monoclinic Zn$_{2}$Mn$_{3}$O$_{8}$ (C2/m, no. 12) | PBE (remark: doubtful: it includes the strain energy of another functional's geometry) | formation energy: -1.6 eV/atom
monoclinic WSiC$_{2}$ (Pm, no. 6) | LDA | density: 8.665 g/cm³ | mean distance to the nearest neighbour: 1.902 Å | lattice constant a: 5.613 Å | lattice constant b: 3.097 Å | lattice constant c: 13.02 Å | β of the conventional cell: 92.27 °
cubic Ga$_{4}$Sb$_{3}$Bi (P$\bar{4}$3m, no. 215), biaxially strained by +2.4% in the (001) plane | PBE | density of states within about 0.2 eV of the Fermi level: 0.034 states/eV per atom | energy relative to the unstrained cell: 7.063 meV/atom | mean in-plane stress, positive in tension: 1.542 GPa
Co9Ag2Cu (Pm), +3% shear strain between [100] and [010] | PBEsol | magnetic moment: 1.2 μB/atom
tetragonal LuIn$_{2}$Ge (P4/mmm, no. 123) | PET-MAD-S 1.6 (machine-learned potential) | shear modulus (Hill average): 29.16 GPa | Young's modulus (Hill average): 76.57 GPa | elastic constant C11: 120.3 GPa | elastic constant C12: 52.82 GPa | elastic constant C13: 47.19 GPa | elastic constant C33: 87.48 GPa
tetragonal ordered Cd$_{0.5}$Zn$_{0.5}$PbO$_{2}$ (P4mm, no. 99), pressurized to 3 GPa | HSE06@PBE | theoretical smallest direct gap: 1.510 eV
orthorhombic WO$_{3}$ (Cmcm, no. 63) | PBE (remark: doubtful) | hole mass (harmonic mean over directions): 1.649 m_e
TiTaSi (Pnma) | MACE-MPA-0 (machine-learned potential) | bulk modulus: 176 GPa
tetragonal SnZnSSe (P4/mmm, no. 123) | r²SCAN | volume: 22 Å³/atom
YSc3Al2N6 (Cm), -0.5% uniaxial strain along [001] | PBE | longest distance from Sc to its first shell of neighbours: 2.386 Å | mean transverse strain: 0.084 %
alpha-Ti | PBEsol | elastic Debye temperature: 402.9 K [experimental value: Debye temperature = 430 K (approximate)]
monoclinic ScAl$_{3}$O$_{6}$ (Cm, no. 8) | TPSS (remark: doubtful: it includes the strain energy of another functional's geometry) | formation energy: -3.1 eV/atom
rhombohedral Bi$_{2}$S$_{3}$ (R$\bar{3}$m, no. 166), uniaxially strained by +2% along [11$\bar{2}$0] | PBE+D3(BJ) | theoretical smallest direct gap: 0.510 eV [experimental value: Bi2S3 (Pnma): smallest direct gap = 1.7 eV (electrodeposited film)]
rhombohedral BiScO$_{3}$ (R3c, no. 161) | mBJ (remark: doubtful) | hole mass (harmonic mean over directions): 2.371 m_e
monoclinic Sr$_{2}$NiB$_{2}$O$_{6}$ (P2$_{1}$/c, no. 14) | PBE+U | volume: 13 Å³/atom
trigonal S (P3$_{2}$21, no. 154), pressurized to 4.5 GPa | LDA | electron effective mass: 0.63 m_e